Calculated properties

Calculations on an ordered monolayer of the alcohol C12H26O (R-OH → RO* + ½ H2, R = dodecyl) on unmodified aluminum (111) (Γ = 4.15 molecules nm⁻², 2/cell) with rev-vdW-DF2 yield a number of gauche torsions along the tails, N_g of 0 per cell, an average number of bonds formed with the substrate of 2 per molecule and a mean d(O_mol–Al_surf) of 1.97 Å. Calculations on an ordered monolayer of the phosphonic acid C11H25O3P (R-PO(OH)2 → RPO3H* + ½ H2, R = undecyl) on unmodified tantalum (110) (Γ = 3.72 molecules nm⁻², 2/cell) with rev-vdW-DF2 yield a number of gauche torsions along the tails, N_g of 0 per cell, an average number of bonds formed with the substrate of 3 per molecule and a mean d(O_mol–Ta_surf) of 2.25 Å. Calculations on an ordered monolayer of the thiol C8H18S (R-SH → RS* + ½ H2, R = octyl) on unmodified copper (110) (Γ = 4.46 molecules nm⁻², 2/cell) with rev-vdW-DF2 (remark: without the metal adatoms that real thiolates bind) yield a number of gauche torsions along the tails, N_g of 0 per cell, an average number of bonds formed with the substrate of 2 per molecule and a mean d(S_mol–Cu_surf) of 2.27 Å. Calculations on an ordered monolayer of the thiol C11H22S (R-SH → RS* + H*, R = undec-10-enyl, H* on a surface anion) on bare GaN(10-10) (4.06 molecules per nm², 2 per cell) with rev-vdW-DF2 yield a number of gauche torsions along the tails, N_g of 0 per cell, an average number of bonds formed with the substrate of 1.5 per molecule and a mean d(S_mol–Ga_surf) of 2.42 Å.